| compound | symmetry | measured | theory | remark | calculated smallest direct gap [eV] |
|---|---|---|---|---|---|
| CsCdInTe3 | C2/c | band gap 1.78 eV (direct) | B3LYP | - | 2.14 |
| calcium aluminum silicon nitride (CaAlSiN$_{3}$) | Cc, #9 | CaAlSiN3 (orthorhombic, Cmc21): band gap 4.91 eV | HSE06 hybrid DFT | - | 4.78 |
| chromous orthosilicate (Cr$_{2}$SiO$_{4}$) | Fddd, #70 | - | PBE0 | - | 4.74 |
| antifluorite dirubidium oxide | - | - | GGA-PBE | - | 1.90 |
| gillespite I (BaFeSi$_{4}$O$_{10}$) | - | - | rev-vdW-DF2 | - | 1.21 |
| zirconium chloride (ZrCl$_{4}$) | P2/c, #13 | - | B3LYP | it relaxed far from the starting structure | 5.41 |
| half-Heusler ZrCoSb | - | - | r2SCAN0 | - | 3.41 |
| zinc-blende CdTe | F-43m | band gap 1.47 eV (direct) | vdW-DF3-opt2 | - | 0.51 |